Calculated properties

compound; symmetry; case; functional; result
indium gallium zinc oxide (ZnInGaO₄); R3m; point defect Hf_Zn, ordered model, charge +2; r2SCAN; "on-site force constant of Hf along the softest direction 30.0 eV/Å²; on-site IFC of Hf (intermediate axis) 32.6 eV/Å²; on-site force constant of Hf along the stiffest direction 32.6 eV/Å²"
beta-silicon carbide; -; point defect Hf_Si, neutral; r2SCAN; on-site IFC of Hf (isotropic) 28.9 eV/Å²
tetragonal rutile tin dioxide; -; point defect Hf_Sn, neutral; PBEsol; "on-site force constant of Hf along the softest direction 16.0 eV/Å²; on-site IFC of Hf (intermediate axis) 21.0 eV/Å²; on-site force constant of Hf along the stiffest direction 27.5 eV/Å²"
silicon (Si); -; point defect Hf_Si, neutral, Hf relaxed off the site; r2SCAN; "on-site force constant of Hf along the softest direction 4.5 eV/Å²; on-site IFC of Hf (intermediate axis) 17.5 eV/Å²; on-site force constant of Hf along the stiffest direction 17.5 eV/Å²"